Task: estimate the DFT (PBEsol) result for rhombohedral intermetallic Mn2Fe5Be6 [R-3m, #166].
Answer: G-modulus 122 GPa and E-modulus 290 GPa

Q: What does DFT (r2SCAN) give for cubic Co4Al3Ge (cobalt aluminum germanide) [Im-3m, #229]?
A: The highest magnetic moment on any atom is 0.76 Bohr magnetons, the magnetization is 0.00 T, the absolute spin polarisation at the Fermi level is 0.00 % and the lowest energy among non-FM spin configurations, referenced to FM is -11 meV per magnetic atom.

Task: estimate the r2SCAN+rVV10 result for the (11-5) surface of Sc2Ti3Sb2S12 [C2/m] (remark: perhaps lowered by a distortion).
Answer: surface energy per unit area 0.58 J/m²

Task: estimate the r2SCAN+U+rVV10 result for monoclinic Mn2SnSiO6 [P2_1/c, #14].
Answer: volume per atom 12.0 A^3/atom

Q: What does DFT (r2SCAN) give for orthorhombic Ta4Mo8Ga3AlB16 [Pmmm, #47]?
A: The formation energy is -0.52 eV atom⁻¹.

Q: What does G0W0 from r2SCAN give for orthorhombic SrHgNb2O7 (strontium mercury niobium oxide) [Imma, #74]?
A: The computed direct–fundamental quasiparticle gap difference (G₀W₀, electron–hole interaction neglected) is 0.39 eV.

Task: estimate the DFT (PBEsol) result for the (01-12) surface of rhombohedral intermetallic Sr3NiPd8 [R3m, #160].
Answer: surface energy per unit area 1.33 J/m²

Q: What does r2SCAN+rVV10 give for cubic Bi2Sn3Se3 (bismuth tin selenide) [Pm-3m, #221]?
A: The volume per atom is 28.2 A^3/atom.

Task: estimate the DFT (r2SCAN) result for monoclinic GdAlO2 (gadolinium aluminum oxide) [P2_1/m, #11].
Answer: total magnetic moment per atom 0.00 μB per atom

Q: What does DFT (r2SCAN) give for tetragonal intermetallic VMnIn2 [P4mm, #99]?
A: The highest magnetic moment on any atom is 3.63 Bohr magnetons, the magnetization is 0.13 T and the absolute spin polarisation at the Fermi level is 5 %.

Task: estimate the r2SCAN+rVV10 result for monoclinic CuInZrTe4 (copper indium zirconium telluride) [Cm, #8].
Answer: formation energy -0.61 eV atom⁻¹

Task: estimate the r2SCAN+rVV10 result for triclinic CoMo3Te4 (cobalt molybdenum telluride) [P-1, #2].
Answer: formation energy -0.18 eV atom⁻¹